crystal & case & method & remark & result \\
\hline
amorphous Si$_3$N$_4$ film surface with NH$_2$ and NH site densities of 4.3 and 4.3 nm⁻², respectively & reaction Ru(dmbd)(CO)3 → Ru(dmbd)(CO)2* + CO (Ru(dmbd)(CO)3 = tricarbonyl(2,3-dimethylbutadiene)ruthenium) at a full inhibitor layer of acetylacetone (enol) (bound by Hacac + NH2* → C5H7O2* + NH3; 3.4 per nm²), less one molecule per cell,, simulation cell cross-section 1.16 nm² & rev-vdW-DF2//r²SCAN+rVV10 & not checked against measurements; a higher saddle may lie on the way; a spectator ligand has slipped on or left its metal; from a constrained structure, not a true saddle; its edge-sharing tetrahedra may be unusually reactive; one patch of a glass that a learned potential made; the constraint may raise the top; the slab has a lower form; the true top may be higher & transition-state energy (relative to the separated reactants) 3.17 eV; activation barrier (from the adsorbed state) 3.88 eV; shift of the transition-state energy by the inhibitor (inhibited less uninhibited surface, each at its best site) 2.13 eV \\
bare Ru(0001) & reaction Ru(tmm)(CO)3 → C7H5O3Ru* + H* (by C-H scission; Ru(tmm)(CO)3 = tricarbonyl(trimethylenemethane)ruthenium) at a full inhibitor layer of acetylacetone (enol) (bound by Hacac → C5H7O2* + ½ H2; 2.5 per nm²), less one molecule per cell,, 1.57 nm² cell & optB88-vdW//r²SCAN+rVV10 & not checked against measurements; the top may be a constrained point on the way into the layer & transition-state energy (relative to the separated reactants) -0.48 eV; shift of the transition-state energy by the inhibitor (inhibited less uninhibited surface, each at its best site) 2.24 eV \\
non-crystalline SiO$_2$ with 4.1 surface OH groups per square nanometer & reaction O-H* + Ru(tmm)(CO)3 → O-Ru(CO)3(tmm·H)* (Ru(tmm)(CO)3 = tricarbonyl(trimethylenemethane)ruthenium) at a full inhibitor layer of 1,2,4-triazole (bound by triazole + OH* → C2H2N3* + H2O; 3.4 per nm²), simulation cell cross-section 1.45 nm² & optB88-vdW//r²SCAN+rVV10 & not checked against measurements; an unconfirmed saddle; one patch of a glass that a learned potential made; the slab has a lower form & transition-state energy (relative to the separated reactants) 1.33 eV; activation barrier (from the adsorbed state) 2.10 eV; shift of the transition-state energy by the inhibitor (inhibited less uninhibited surface, each at its best site) 1.43 eV \\
clean W(110) & reaction Hf(OtBu)4 → Hf(OtBu)3* + OtBu* (Hf(OtBu)4 = tetrakis(tert-butoxo)hafnium) at a full inhibitor layer of (dimethylamino)trimethylsilane (bound by SiMe3(NMe2) → SiC5H14N* + ½ H2; 2.0 per nm²), simulation cell cross-section 1.48 nm² & r²SCAN+rVV10 & not checked against measurements; from a constrained structure, not a true saddle; the inhibitors move aside, over an unknown barrier & transition-state energy (relative to the separated reactants) 3.07 eV; activation barrier (from the adsorbed state) 3.85 eV; shift of the transition-state energy by the inhibitor (inhibited less uninhibited surface, each at its best site) 5.98 eV \\
non-crystalline HfO$_2$ with 6.7 surface OH groups per square nanometer & reaction O-H* + HfCp(NMe2)3 → O-Hf(C5H5)(NMe2)2* + HNMe2 (HfCp(NMe2)3 = (cyclopentadienyl)tris(dimethylamido)hafnium) at a full inhibitor layer of ethanol (bound by EtOH + OH* → C2H5O* + H2O; 5.9 per nm²), less one molecule per cell,, simulation cell cross-section 1.19 nm² & optB88-vdW//r²SCAN+rVV10 & not checked against measurements; one patch of a glass that a learned potential made & transition-state energy (relative to the separated reactants) 1.08 eV; activation barrier (from the adsorbed state) 2.28 eV; shift of the transition-state energy by the inhibitor (inhibited less uninhibited surface, each at its best site) 2.82 eV; reaction energy (from the separated reactants to the adsorbed products) 1.10 eV; reaction energy (from the separated reactants to the separated products) 0.06 eV \\
bare TiN(100) surface & reaction Ru(EtCp)(dmpd) → Ru(dmpd)* + EtCp* (Ru(EtCp)(dmpd) = (2,4-dimethylpentadienyl)(ethylcyclopentadienyl)ruthenium) at a full inhibitor layer of butylphosphonic acid (bound by BuPO3H2 → PC4H10O3* + ½ H2; 5.6 per nm²), less one molecule per cell,, simulation cell cross-section 1.78 nm² & rev-vdW-DF2//r²SCAN+rVV10 & not checked against measurements; a surface atom is drawn up, over an unknown barrier; its electronic state is in doubt; the top may be a constrained point on the way into the layer & transition-state energy (relative to the separated reactants) 8.07 eV; shift of the transition-state energy by the inhibitor (inhibited less uninhibited surface, each at its best site) 7.45 eV \\